formula; space group; case; theory; remark; result
Si3H8* → SiH3SiH2SiH2* + H* on the Si-terminated Mo3Si(110) surface with 3.0 CO/nm² preadsorbed; -; surface cell area 1.35 nm²; harmonic transition-state theory on r2SCAN+rVV10//rev-vdW-DF2; "the same calculation in rev-vdW-DF2 missed its lab check on clean surfaces' barriers; it may split as it lands"; "base-10 logarithm of the forward reaction rate constant in s⁻¹ at 200 °C 11.0; base-10 logarithm of the forward reaction rate constant in s⁻¹ at 300 °C 11.5; base-10 logarithm of the forward reaction rate constant in s⁻¹ at 400 °C 11.8"
monoclinic HfO2; -; defect pair of an In-for-Hf substitution and a Ta-for-Hf substitution, charge -1, spin 1/2, about C1 symmetry, nucleus: O with 3 Hf at 2.16 to 2.25 Å and 1 Ta at 2.17 Å, 2.17 Å from the atom with the most spin; HSE06; -; "isotropic ¹⁷O hyperfine constant A_iso 1.39 MHz; ¹⁷O dipolar hyperfine coupling T (A∥ = a_iso + 2T) -3.96 MHz; nuclear quadrupole coupling constant of ¹⁷O -1.06 MHz; asymmetry of the EFG tensor 0.55; net unpaired spin inside the atomic Voronoi polyhedron 0.041 electrons; integrated p spin density inside the atomic PAW sphere 0.009 electrons"
amorphous Ga-Zn oxide (Ga:Zn = 1:2); -; "O atom (bonded to 1 Ga and 2 Zn; to 1 Ga and 3 Zn without the defect; 2.60 Å from the defect) at an O vacancy holding one H (charge -1; as H on metal; the missing O was bonded to 4 Zn; nearest metals Zn at 1.7 Å, Zn at 2.0 Å, Zn at 2.3 Å, Zn at 2.7 Å and Zn at 3.3 Å)"; r2SCAN; "such values missed their lab check; a learned potential made the glass; it may ionize in a larger cell; metals trap two of the electrons, and in HSE06 such forms are almost never as stable as charge +1; includes a lasting rearrangement of the glass"; "nuclear quadrupole coupling constant C_Q of ¹⁷O 4.70 MHz; asymmetry ηQ of the quadrupole coupling tensor 0.82"
α-cristobalite SiO2(101) with a single-silanol density of 4.9 nm⁻²; -; band of the O-H stretch of OH bonded to Ru (one mode per cell) at the reacting site after the step O-Ru(C5H5)* + H2O → O-Ru(OH)* + CpH (earlier: RuCp2 binds at O-H and loses Cp as CpH), cell area 1.6 nm²; PBEsol; the product may have lower forms; mean internuclear distance r of the bonds taking part in the stretch 0.977 Å
hydroxylated α-Al2O3(0001), with 15.3 bridging OH per nm²; -; reaction O-H* + SiBr4 → O-SiBr3* + HBr (first ligand exchange), 1.37 nm² supercell; RPBE//r2SCAN+rVV10; r2SCAN+rVV10 missed its lab check on barriers; "ΔE‡ relative to the adsorbed reactants 1.35 eV; TS energy relative to isolated reactants 1.59 eV; overall activation energy (maximum energy increase from any state to any later state, including desorption) 1.59 eV"
amorphous InGaZnO4 of low density (4.75 g/cm³); -; "O atom (neighbours Ga at 1.86 Å (which has 4 O), Ga at 1.87 Å (4 O), In at 2.17 Å (5 O); 2.55 Å from the defect) at an O vacancy (charge +2; the missing O was bonded to 3 In and 1 Ga; nearest metals In at 2.0 Å, In at 2.2 Å, Ga at 2.4 Å, In at 2.8 Å and Zn at 3.6 Å)"; LAK with a full core hole on r2SCAN geometries; "such values missed their lab check; a learned potential made the glass; includes a lasting rearrangement of the glass"; "shift in the O K-edge absorption threshold with respect to the same atom without the defect -0.44 eV; O K-edge NEXAFS centroid shift referenced to the same atom without the defect -0.56 eV"
adsorbed CF2 on a bare monoclinic WO3 (001) surface; -; undissociated, 0.92 molecules/nm²; r2SCAN+rVV10; "a self-trapped state could be lower; the gap nearly closes, so it's sensitive to the cell and method"; "adsorbate net charge from Bader analysis 1.10 e; ΔE_vac on adsorption -0.14 eV; adsorbate magnetic moment, Hirshfeld spin analysis, magnitude 0.00 μB"
gaseous BCl(AsH3); -; name: (arsine)chloroboron; binary-encounter-Bethe (BEB) theory on Hartree-Fock orbitals with an ωB97M-V threshold; this method missed its lab check; peak total electron-impact ionisation cross-section 10.4 Å²
Si; -; defect pair of a substitutional Au impurity and a substitutional Se impurity, charge +1, spin 1, about C3v symmetry, nucleus: Si with 4 Si at 2.35 to 2.36 Å, 5.84 Å from the atom with the most spin, mean of 3 alike; r2SCAN on HSE06 geometries; "the ground state is unsure; the isotropic part lacks core polarization"; "isotropic ²⁹Si hyperfine parameter A_iso -6.87 MHz; anisotropic HF interaction constant b for ²⁹Si (defined by A∥ = a + 2b) -1.49 MHz"
bare Ru(0001); -; "band of the bend of CH bonded to two C and Ru (the 5th highest in wavenumber of 6 such; 7 modes per cell) at the reacting site after the step RuCp2 → C10H9Ru* + H* (RuCp2 dissociates at a C-H bond of a ring), 1.0 nm² cell"; PBEsol; "not checked against measurements; the product may have lower forms"; absolute IR intensity A per cell (E-field perpendicular to the surface) 5.4 km/mol
rutile TiO2; P4_2/mnm, #136; Mn-for-Ti substitution, charge -2, spin 5/2, about D2h symmetry, nucleus: Ti with 6 O at 1.87 to 1.99 Å, 3.56 Å from the atom with the most spin, mean of 4 alike; PBEsol on HSE06 geometries; -; net unpaired spin inside the atomic Voronoi polyhedron 0.053 electrons
SiH3CH3* dissociation to CH3* and SiH3* on the Si-terminated NbSi2(10-12) surface at a precoverage of 16.3 F nm⁻²; -; surface cell area 1.53 nm²; r2SCAN+rVV10//rev-vdW-DF2; "the same calculation in rev-vdW-DF2 missed its lab check on clean surfaces' barriers; the surface itself rearranges; the layer rearranges into a higher form than its reference, and a lower one may exist; the layer has a lower arrangement that the search missed; may include a further rebuilding of the surface; a lower path, on which other bonds change too, may exist"; reverse Ea relative to isolated adsorbed products 4.37 eV
MgCl2(10-14) surface; -; reaction Mg* + 2 Cl* + 2 H2O(g) → Mg vacancy + Mg(OH)2(g) + 2 HCl(g) at a top Mg atom (originally bonded to 5 Cl), 1.56 nm² surface cell; RPBE//r2SCAN+rVV10; r2SCAN+rVV10 missed its lab check on which materials etch; energy change of the overall reaction per etched atom 3.74 eV
a shorted capacitor of polar (Pca21) HfO2 (111) between Ru(0001) electrodes; -; 6 cation planes thick, hcp Ru strained to fit the film, abrupt single-domain model, polarization counted from cubic fluorite, with 1 O removed for each outermost cation at its top interface, at the bottom electrode; LDA on r2SCAN+rVV10 geometries; "the same calculation in r2SCAN+rVV10 missed its lab check; includes any change in the interface's bonding"; Φn(P away from electrode) − Φn(P toward electrode) -0.30 eV
amorphous Al2O3/amorphous InGaZnO4 heterostructure; -; "Al atom (bonded to 5 O at 1.80 to 2.00 Å; bonded to the added O; 3.5 Å into the amorphous Al2O3 from the interface) at interstitial O (charge -2; 1.8 Å into the amorphous Al2O3 from the interface) in a stack"; PBEsol ΔSCF on HSE06 geometries; "atoms' shifts narrowly missed their lab check; one small model of the interface; includes a wider rearrangement of the stack; atoms move off their sites; the frozen core made Al's shifts 12% off in test molecules"; "EB(Al 2p, with defect) − EB(Al 2p, same atom without defect) -0.21 eV; initial-state Al 2p binding energy shift relative to the same atom in the defect-free structure -0.14 eV; final-state term of ΔEB(Al 2p) relative to the same atom in the defect-free model -0.07 eV"
SiH2N(CH3)2 adsorbed on silicon-terminated NiSi2(111) after deposition of 15.6 at./nm² of silicon; -; surface cell area 1.15 nm²; rev-vdW-DF2; "the surface itself rearranges; the layer rearranges into a lower form than its reference"; "q_ads (Bader) -0.32 e; work function shift upon adsorption -1.17 eV; highest adsorbate normal-mode frequency (harmonic approximation) 3023 cm^-1"
reaction Ir(EtCp)(cod)(g) + 1/2 CH3OH(g) → Ir(s) + cod(g) + EtCpH(g) + 1/2 HCHO(g); -; EtCpH: 1-ethylcyclopentadiene, cod: 1,5-cyclooctadiene; ωB97M-V with measured sublimation enthalpies; this method missed its lab check; ΔH(298 K) of reaction 0.69 eV
Rh_1 on Pd(111); -; -; r2SCAN+rVV10; "this method missed its lab check on metal adatoms; the slab's magnetism may be an artefact"; E_ads (vs. isolated atom, negative = bound) -3.737 eV
reaction of the F⁻ anion with Ti(OH)3–OTi(OH)3 (model compound for TiO2) that cleaves the Ti–O linkage in water; -; explicit solvation by 4 further H2O, 1 mol dm⁻³ etchant, mechanism in which the metal first coordinates the new ligand; ωB97M-V/SMD//B3LYP-D4; "this method missed its lab check; the metal has fewer neighbors than in many solids, so may react far more easily than its film; the metal may hold too few waters; ωB97M-V's barriers on metals are below measured ones; forms with a further bridge, which can be much lower, were left out"; "electronic part (gas phase) of the Gibbs activation barrier at 25 °C 60.7 kJ mol⁻¹; implicit-solvent correction to the activation free energy at 25 °C -20.0 kJ mol⁻¹; ZPE contribution to ΔG‡ at 25 °C -3.4 kJ mol⁻¹; ΔH‡_thermal (25 °C, excl. ZPE) -0.8 kJ mol⁻¹; entropic component of the activation free energy (−TΔS, 25 °C) 0.8 kJ mol⁻¹"
SiH3Cl* → SiH3* + Cl* on the Si-terminated tetragonal WSi2(112) surface with 4.0 N(CH3)2/nm² preadsorbed; -; surface cell area 1.24 nm²; rev-vdW-DF2; "this method missed its lab check on clean surfaces' barriers; the barrier may be too high, as the path starts above the reactants' lowest state"; "forward activation barrier from the adsorbed reactant 1.40 eV; reverse Ea relative to isolated adsorbed products 2.20 eV; transition-state level on the energy profile, with the gas-phase reactant as zero 1.09 eV; ΔΔE_TS (covered − clean, each vs. gas phase) 1.16 eV"
MgO; -; defect pair of a F-for-O substitution and a N-for-O substitution, charge +1, spin 1/2, about C2 symmetry, nucleus: Mg with 4 O at 2.02 to 2.10 Å, 1 N at 2.10 Å and 1 F at 2.25 Å, 2.1 Å from the atom with the most spin, mean of 2 alike; HSE06; the isotropic part lacks core polarization; "isotropic hyperfine constant a(²⁵Mg) 3.01 MHz; axial component b of the ²⁵Mg hyperfine tensor (A∥ = A_iso + 2b) -0.38 MHz"
tetragonal PbTiO3; P4mm, #99; N-for-O substitution, 2c Wyckoff site, 2 Ti neighbors, mean distance 1.97 Å; r2SCAN with HSE06 band edges; "a further charge may be stable; a charge may not be stable; this method missed its lab check"; most positive thermodynamically stable charge state 5 e
amorphous In-Ga-Zn oxide (In:Ga:Zn = 10:1:1); -; "O vacancy (charge +1; the missing O was bonded to 2 In and 1 Ga; nearest metals In at 1.8 Å, In at 2.2 Å, Ga at 2.8 Å, In at 3.2 Å and In at 3.5 Å)"; r2SCAN; "not checked against measurements; a learned potential made the glass; it may ionize in a larger cell; this form is never the stable one in HSE06"; "overall ESR hyperfine broadening from In, Ga and H nuclei (standard deviation σ) 448.3 mT; residual In, Ga and H hyperfine-induced ESR width without the dominant nucleus (SD of the full spectrum about its centre) 21.6 mT; participation ratio (PR) of the spin density as a fraction of a roughly 180-atom cell 0.034"
Ti–O bond cleavage in Ti(OH)3-OTi(OH)3 (a cluster model of TiO2) by aqueous NH2OH attacking through its O atom; -; explicit solvation by 3 further H2O, 1 mol dm⁻³ etchant, mechanism in which the metal first coordinates the new ligand; ωB97M-V/SMD//B3LYP-D4; "this method missed its lab check; the change with temperature is unreliable; the metal has fewer neighbors than in many solids, so may react far more easily than its film; the metal may hold too few waters; ωB97M-V's barriers on metals are below measured ones; forms with a further bridge, which can be much lower, were left out"; "largest free energy barrier at 80 °C measured from the reactants or any preceding minimum 41.3 kJ mol⁻¹; per-bond log10 TST rate (rate in s⁻¹) for 1 M etchant at T = 80 °C 6.8"